Ga₃Al₂P₂Sb₃ (space group R3m) was studied in B3LYP, where its calculated band gap equals 1.00 eV.